Computed values

Ti2TaNbRu4 (No. 47) was studied in PET-MAD-S 1.6 (machine-learned potential), where its mean atomic volume equals 15.3 Å³/atom.
Within PET-OMat-S (machine-learned potential), MoVF6Cl2 (No. 225) (remark: not the ground state) is found to have a bulk modulus K of 91 GPa.
Ti4Co5Ni (No. 123) (+1.6% uniaxial strain along [100]) was studied in PET-OMat-S (machine-learned potential), where its energy relative to the unstrained structure equals 0.824 meV/atom and its uniaxial stress (+ tensile, − compressive) equals 1.207 GPa.
Y3AlN4 (R-3m) was studied in HSE06 hybrid DFT, where its theoretical direct band gap equals 2.185 eV.